Computed values

According to r²SCAN+rVV10, an anatase TiO$_{2}$/SnO$_{2}$ (001) superlattice (5 and 1 cation planes in turn, stress-free, space group I-4m2) (remark: not checked against measurements) has an effective number of neighbours coordinating tin of 5.7, a maximum Sn displacement from the ideal position of 0.00 Å and a maximum O displacement from the ideal position of 0.17 Å. At the r²SCAN+rVV10 level, Sn-doped m-ZrO$_{2}$ (P21/c), 6.25 cat% Sn (clamped to the polar phase's (111) plane at -2% biaxial strain, in its own lowest orientation, one quasi-random Zr30Sn2O64 cell) (remark: the monoclinic phase is strongly distorted) shows an effective number of nearest neighbors of Sn of 5.8, an average bond length of Sn of 2.063 Å, an effective number of nearest neighbors of Zr of 6.3, an average bond length of Zr of 2.123 Å, an effective number of nearest neighbors of O of 3.2 and an average bond length of O of 2.123 Å. At the r²SCAN+rVV10 level, polar o-HfO$_{2}$ with 6.25% of the cations replaced by Sn (clamped to the polar phase's (111) plane at -2% biaxial strain, in its own lowest orientation, one quasi-random Hf30Sn2O64 cell) shows an effective number of nearest neighbors of Sn of 6.7, an average bond length of Sn of 2.108 Å, an effective number of nearest neighbors of Hf of 6.8, an average bond length of Hf of 2.117 Å, an effective number of nearest neighbors of O of 3.4 and an average bond length of O of 2.115 Å.